Computed values

compound	space group	case	functional	remark	result	measured
NbTaLi₂O₆	R3̄, No. 148	Hf substitutional on Nb, 1/4 substitution	DFT-PBE	-	lattice constant a 5.224 Å; lattice constant c 13.94 Å; mean distance from the doped site to its 6 nearest neighbours 2.072 Å; change in volume per atom 1.132 %	-
GaScN₂	R3̄m, No. 166	(101̄0) surface plane, thickness t = 5.4 Å	optB88-vdW	-	ionization energy 3.86 eV	-
Al₃CuAg	P3m1, No. 156	-	PBE+D3(BJ)	-	volume 15.9 Å³/atom	-
TiZrSr₂O₆	Fm3̄m, No. 225	-	DFT (LDA)	-	density 5.407 g/cm³; mean distance to the nearest neighbour 2.119 Å; lattice constant a 7.959 Å; mean distance from Sr to its 12 nearest neighbours 2.814 Å	-
1T-tin(IV) sulfide	-	-	DFT-HSE06	-	theoretical smallest direct gap 2.652 eV	smallest direct gap 2.88 eV (CdI2 type (C6), direct transition, optical absorption)
Fe4Co6MnPdNi4	Fmmm	-	DFT-PBEsol	-	density of states within about 0.4 eV of the Fermi level 1.030 states/eV per atom; spin polarisation near the Fermi level -26.45 %; largest spin moment on one atom 2.893 μB; energy of mixing from Fe2Co3MnNi2 and Fe2Co3PdNi2 in the Pmmm structure 7.438 meV/atom	-
InAl	P4/mmm, No. 123	-	revPBE	doubtful: the cell and its end members may not have kept one structure	energy of mixing from Al and In in the Fm-3m structure 195.4 meV/atom	-
WMoSi4	C2/m	-	DFT-PBEsol	-	density of states within about 0.4 eV of the Fermi level 0.122 states/eV per atom	-
NiMg₃F₈	P2/m, No. 10	-	DFT-PBEsol	-	theoretical widest gap near the Fermi level 1.922 eV; theoretical gap between filled and empty levels 1.421 eV	-
TaLi₂SbN₄	C2/m, No. 12	-	PET-OMAD-S (machine-learned potential)	-	energy of formation -0.55 eV/atom	-
α-quartz silicon dioxide	P3₂21, No. 154	(0001) surface plane, thickness t = 5.5 Å	DFT-PBE	-	theoretical band gap 3.60 eV	bulk SiO2 (quartz, P3121): band gap 9.0 eV (approximate)
SnO (stannous oxide)	Pmn2₁, No. 31	2D form, layer number N = 1	HSE06@PBE	-	electron affinity 2.69 eV	SnO (P4/nmm): electron affinity 3.8 eV (printed film about 4 nm thick, UPS)
HfTiO₄ (hafnium titanate)	C2/m, No. 12	(1 0 0) surface plane, thickness t = 6.1 Å	DFT-PBE	-	surface energy 1.42 J/m2	-
Al₁₂SbP₃As₈	Cm, No. 8	-	DFT-r2SCAN	-	hole mass (harmonic mean over directions) 0.291 m_e	-
HfZrO₄ (hafnium zirconate)	P2₁/m, No. 11	(0 1 0) surface plane, thickness t = 5.4 Å	DFT-PBEsol	-	ionization energy 5.84 eV	-
IrMo	R3̄m, No. 166	-	DFT-PBE	-	density of states within about 0.4 eV of the Fermi level 0.814 states/eV per atom	-
wolframite-type scandium orthotantalate	-	-	DFT-PBEsol	-	theoretical band gap 4.08 eV	-
NbTa₃O₁₀	Pm, No. 6	neutral Nb self-interstitial, calculated in a cell of 28 atoms	DFT (LDA)	doubtful: the moment doesn't fit the electron count, so bands are partly filled on this k-mesh	net spin moment of the cell 0.815 μB; largest spin moment on one atom 0.082 μB	-
AlInGa4N6	Cm	-	DFT-PBE	-	mean distance from In to its 4 nearest neighbours 2.158 Å; mean distance from Al to its 4 nearest neighbours 1.923 Å	-
HfSn3S8	P-3m1	sheet, 3 layers	HSE06@PBE	-	ionization energy 7.29 eV	-
Nb₃TaN₄	Imm2, No. 44	(1 0 0) surface plane, thickness t = 7.3 Å	DFT-PBEsol	-	work function 4.23 eV	-
Al₂Li₃Pd₃	Pmm2, No. 25	neutral O interstitial, relative to the pure elements, supercell of 32 atoms	DFT-PBE	-	defect formation energy -4.44 eV	-
GeSe2	Fdd2	(010) surface, 15.7 Å film	DFT-PBEsol	-	mean distance to the nearest neighbour 2.381 Å; distance between the film's outermost nuclei 14.65 Å; shortest distance between two atoms 2.363 Å	-
Ca₆N₂SbAs	Fm3̄m, No. 225	-	DFT (LDA)	doubtful: it includes the strain energy of another functional's geometry	energy of mixing from Ca3NSb and Ca3NAs in the Pm-3m structure 4.787 meV/atom	-